First-principles data

LAK on r2SCAN geometries gives a Ga atom (bonded to 5 O; 3.09 Å from the defect) at interstitial H (charge -1; as H on metal; nearest metals Ga at 1.6 Å, In at 2.0 Å, Ga at 2.9 Å, Ga at 3.1 Å and Ga at 3.1 Å) in low-density amorphous InGaZnO$_{4}$ (5.24 g/cm³) (remark: such values missed their lab check; a learned potential made the glass; usually not the lowest form at this charge) a NQCC C_Q for Ga-71 of 17.6 MHz.

LAK on r2SCAN geometries gives a Ga atom (bonded to 5 O; 3.49 Å from the defect) at an O vacancy (charge 0; the missing O was bonded to 3 Ga; nearest metals Ga at 1.5 Å, Ga at 1.7 Å, Ga at 2.2 Å, Ga at 3.3 Å and Ga at 3.5 Å) in glassy Ga$_{2}$O$_{3}$ (remark: such values missed their lab check; a learned potential made the glass) a NQCC C_Q for Ga-71 of -13.6 MHz.

r2SCAN gives a Ga atom (bonded to 4 O at 1.84 to 1.87 Å) in a-In-Ga-O (cation ratio In:Ga = 1:2) (quenched structure 1, no defects) (remark: such values missed their lab check; a learned potential made the glass) a NQCC C_Q for Ga-71 of -19.1 MHz and an asymmetry η$_{Q}$ of the quadrupole coupling tensor of 0.75.

r2SCAN with semicore states predicts that a Ga atom (bonded to 4 O at 1.83 to 1.86 Å) in amorphous In-Ga-Zn-O (In:Ga:Zn = 1:1:2) (quenched structure 6, no defects) (remark: such values missed their lab check; a learned potential made the glass) has a NQCC C_Q for Ga-71 of -15.9 MHz.